DFT results

Formula & Functional & Remark & Result \\
\hline
cubic ZrMo₂(110)/rhombohedral RbHoSe₂(10-14) & r2SCAN+rVV10 & this method failed a lab check: work of separation & work of separation 1.45 J/m² \\
Ni(111)/TaN-terminated Ta₂N(−12−11) (ε-Fe2N structure) & r2SCAN+rVV10 & this method failed its lab check & work of separation 4.47 J/m²; work of adhesion (at most twice the metal's surface energy) 4.47 J/m²; contact angle 36 degrees \\
Pt(001)/CaCO₃(10−14) (calcite structure) & r2SCAN+rVV10 & this method failed a lab check: a work of adhesion's change between two substrates & work of separation 0.76 J/m²; work of adhesion (at most twice the metal's surface energy) 0.76 J/m²; contact angle 134 degrees \\
body-centered tetragonal In(101)/D03 Fe₃Al(100) & r2SCAN+rVV10 & - & work of separation 2.59 J/m²; shortest distance across 2.64 Å; contact potential -0.15 eV \\
monoclinic YTaO₄(001)/wurtzite-derived Zn₂PN₃(100) & r2SCAN+rVV10 & - & work of separation 1.86 J/m²; shortest distance across 1.93 Å; interface dipole 1.27 eV \\
β-Ba₂TiO₄(10-1)/cubic LaAlO₃(110) & r2SCAN+rVV10 & - & work of separation 1.74 J/m²; shortest distance across 1.81 Å; interface dipole -2.09 eV \\
CsCl-type PrHg(100)/monoclinic InGa₃N₄(010) [wurtzite (11-20)] & r2SCAN+rVV10 & this method failed a lab check: work of separation & work of separation 2.99 J/m² \\
B20 PdGa(110)/L12 ScRh₃(110) & r2SCAN+rVV10 & - & work of separation 4.31 J/m²; shortest distance across 2.47 Å; contact potential -0.12 eV \\
Zn(0001)/CaF₂(110) (fluorite structure) & r2SCAN+rVV10 & this method failed a lab check: a work of adhesion's change between two substrates & work of separation 0.46 J/m²; work of adhesion (at most twice the metal's surface energy) 0.46 J/m²; contact angle 101 degrees \\
P4/nmm LaOF(100) on I-42d ZnSnP2(110) & r2SCAN+rVV10 & - & work of separation 1.29 J/m²; shortest distance across 2.06 Å; interface dipole -2.81 eV \\
α2-Ti₃Al(0001)/hexagonal Pm(0001) & r2SCAN+rVV10 & - & work of separation 2.94 J/m²; shortest distance across 2.92 Å; contact potential 1.05 eV \\
cubic ZnS(111)A/β-BaO₂H₂(001) & r2SCAN+rVV10 & - & work of separation 1.03 J/m²; shortest distance across 2.04 Å; interface dipole 2.05 eV \\
AlB2-type ThNi₂(10-11)/hexagonal GaN(10-10) & r2SCAN+rVV10 & this method failed a lab check: work of separation & work of separation 2.99 J/m² \\
fcc Ag(110)/cubic FeCo(110) & r2SCAN+rVV10 & - & work of separation 2.86 J/m²; shortest distance across 2.65 Å; contact potential -0.77 eV \\
cubic YPd₃(100)/cubic RuSi(100) & r2SCAN+rVV10 & this method failed a lab check: work of separation & work of separation 3.42 J/m² \\
cubic RuSi(110)/cubic ZnSe(110) & r2SCAN+rVV10 & - & work of separation 1.27 J/m²; shortest distance across 2.27 Å; interface dipole 0.13 eV \\
Pm-3m TmIn3(110) on Pnma BaCu2Se2(001) & r2SCAN+rVV10 & this method failed a lab check: work of separation & work of separation 1.67 J/m² \\
cubic CdTe(110)/monoclinic LaVO₄(001) & r2SCAN+rVV10 & - & work of separation 0.51 J/m²; shortest distance across 2.31 Å; interface dipole 0.18 eV \\
hexagonal Pd₂Si(10-10)/hexagonal Tm(10-11) & r2SCAN+rVV10 & - & work of separation 3.81 J/m²; shortest distance across 2.69 Å; contact potential 1.39 eV \\
cubic YSb(100)/rock-salt MgO(100) & r2SCAN+rVV10 & this method failed a lab check: work of separation & work of separation 0.51 J/m² \\
AgMg(110)/TaSi₂(10−11) (C40 structure) & r2SCAN+rVV10 & - & work of separation 2.26 J/m²; work of adhesion (at most twice the metal's surface energy) 2.18 J/m²; contact angle 0 degrees; spacing 1.82 Å \\
tetragonal ZnGa₂S₄(100)/tetragonal WO₃(001) & r2SCAN+rVV10 & - & work of separation 0.14 J/m²; shortest distance across 1.60 Å; interface dipole -1.44 eV \\
P-421m BaTe3(100) on I4/mmm Th2N2Te(103) & r2SCAN+rVV10 & - & work of separation 0.56 J/m²; shortest distance across 2.09 Å; interface dipole 0.79 eV \\
orthorhombic ZrPtGe(001)/orthorhombic Pd₂B(110) & r2SCAN+rVV10 & - & work of separation 3.04 J/m²; shortest distance across 2.12 Å; contact potential 0.30 eV \\
hexagonal InN(11-20)/tetragonal AlInP₂(100) [zincblende (110)] & r2SCAN+rVV10 & - & work of separation 1.83 J/m²; shortest distance across 1.78 Å; interface dipole -1.14 eV \\
hexagonal WN(10-10)/orthorhombic Zn₂SnO₄(010) [spinel (110)] & r2SCAN+rVV10 & this method failed a lab check: work of separation & work of separation 2.09 J/m² \\
tetragonal BaTiO₃(110)/cubic BAs(110) & r2SCAN+rVV10 & - & work of separation 1.51 J/m²; shortest distance across 1.42 Å; interface dipole -1.86 eV \\
orthorhombic GeS(100)/rhombohedral Ga₂O₃(0001) & r2SCAN+rVV10 & - & work of separation 0.71 J/m²; shortest distance across 1.95 Å; interface dipole -0.21 eV \\
tetragonal SrWO₄(101)/hexagonal In₂Se₃(10-10) & r2SCAN+rVV10 & - & work of separation 0.50 J/m²; shortest distance across 2.18 Å; interface dipole -1.63 eV \\
Pt(001)/Bi₂O₃(010) (bismite structure) & r2SCAN+rVV10 & this method failed a lab check: a work of adhesion's change between two substrates & work of separation 1.19 J/m²; work of adhesion (at most twice the metal's surface energy) 1.19 J/m²; contact angle 122 degrees \\
tetragonal NbTe₄(111)/rhombohedral In₆WO₁₂(0001) & r2SCAN+rVV10 & this method failed a lab check: work of separation & work of separation 0.47 J/m² \\
P21/c Pt5Se4(001) on P-1 Te3SeO8(001) & r2SCAN+rVV10 & this method failed a lab check: work of separation & work of separation 0.32 J/m² \\